Computed values

| Formula | Theory | Remark | Shortest interfacial C–Ru bond, adsorbate C to surface Ru [angstrom] | Shortest interfacial H–Ru bond, adsorbate H to surface Ru [angstrom] | max. C-C bond length (adsorbate) [angstrom] | C–H bond distance in the adsorbate [angstrom] |
|---|---|---|---|---|---|---|
| cyclic surface species [C(CH(CH3)2)CH2CH2C(CH3)CHCH] on Ru(10-11) | rev-vdW-DF2 | some starts fell apart, so it may be short-lived | 2.17 | 1.80 | 1.54 | 1.26 |